CaAgCuCl₄ (Pnma, No. 62) / r2SCAN / density 3.48 g/cm³ / energy above competing phases 26 meV/atom / cohesive energy 3.51 eV/atom
ZrNbWN5 (Pnma) / r2SCAN / density 7.06 g/cm³ / cohesive energy 6.50 eV/atom
TiO₂ (I-42d, No. 122) / r2SCAN / density 2.81 g/cm³ / energy above competing phases 151 meV/atom / cohesive energy 6.63 eV/atom; vs lab value: TiO2 (phase not stated): cohesive energy 6.47 eV per atom; TiO2 (rutile, P42/mnm): density 4.26 g/cm³ (white pigment)
CaMgGe2 (Pnma) / r2SCAN / density 3.75 g/cm³ / energy above competing phases 156 meV/atom / cohesive energy 3.27 eV/atom / states at Fermi level 0.08 per eV per atom
Pt9Si (Pmma) / r2SCAN / density 19.17 g/cm³ / energy above competing phases 105 meV/atom / cohesive energy 5.72 eV/atom / states at Fermi level 0.93 per eV per atom
CoZnB (Cmcm, No. 63) / r2SCAN / density 7.64 g/cm³ / energy above competing phases 79 meV/atom / cohesive energy 4.24 eV/atom / states at Fermi level 0.29 per eV per atom
CuMnBO₃ (P1, No. 1) / r2SCAN+U / density 4.24 g/cm³ / energy above competing phases 118 meV/atom
K₂CuP (Cmcm, No. 63) / optB86b-vdW / density 2.81 g/cm³ / energy above competing phases -32 meV/atom
Zr₃Mo₂Co₂Si₂ (Amm2, No. 38) / r2SCAN / density 7.25 g/cm³ / energy above competing phases 120 meV/atom / cohesive energy 5.71 eV/atom / states at Fermi level 0.48 per eV per atom
Zn2GaSbN4 (Pna21) / r2SCAN+rVV10 / density 6.37 g/cm³
NiFe2SiO6 (P-1) / r2SCAN+U / density 4.67 g/cm³ / energy above competing phases 48 meV/atom
LaYNi2Te5 (Cmcm) / r2SCAN+rVV10 / density 7.39 g/cm³ / energy above competing phases 222 meV/atom / cohesive energy 4.30 eV/atom / states at Fermi level 0.27 per eV per atom
LuB3O6 (Ibam) / r2SCAN / density 5.29 g/cm³ / energy above competing phases 23 meV/atom / cohesive energy 6.89 eV/atom
HfTi₃O₅ (Cm, No. 8) / r2SCAN+U / density 6.26 g/cm³ / energy above competing phases 112 meV/atom / states at Fermi level 0.09 per eV per atom
AuGaSiO₅ (C2/m, No. 12) / r2SCAN / density 6.07 g/cm³ / energy above competing phases 80 meV/atom / cohesive energy 4.89 eV/atom
CaTh₂Sc (R-3m, No. 166) / r2SCAN / density 7.19 g/cm³ / energy above competing phases 142 meV/atom / cohesive energy 4.36 eV/atom / states at Fermi level 1.55 per eV per atom
Sr3PbSe4 (Cmcm) / r2SCAN+rVV10 / density 5.45 g/cm³ / energy above competing phases 34 meV/atom / cohesive energy 4.39 eV/atom
β-VO(PO₄) / r2SCAN / density 3.23 g/cm³ / energy above competing phases -72 meV/atom / cohesive energy 5.61 eV/atom
FePO4 (C2221) / r2SCAN+U / density 2.70 g/cm³ / energy above competing phases 27 meV/atom; vs lab value: FePO4 (α, trigonal, P3121): density 3.02 g/cm³
LiAl(SeO4)2 (C2) / r2SCAN / density 3.02 g/cm³ / cohesive energy 4.16 eV/atom
Zn₃HfPN₅ (Cc, No. 9) / r2SCAN+rVV10 / density 6.90 g/cm³ / energy above competing phases 102 meV/atom / cohesive energy 4.68 eV/atom
Cu₃V₂O₈ (R-3m, No. 166) / r2SCAN+U / density 4.93 g/cm³ / energy above competing phases 75 meV/atom; vs lab value: Cu3V2O8 (mcbirneyite, P-1): density 4.5 g/cm³ (calculated from X-ray cell)
Zr3CO4 (P42/mmc) / r2SCAN+rVV10 / density 5.59 g/cm³ / energy above competing phases 317 meV/atom / cohesive energy 7.42 eV/atom / states at Fermi level 0.14 per eV per atom
Cd4O(OH)3Cl3 (C2/m) / r2SCAN+rVV10 / density 4.64 g/cm³ / energy above competing phases 57 meV/atom / cohesive energy 3.25 eV/atom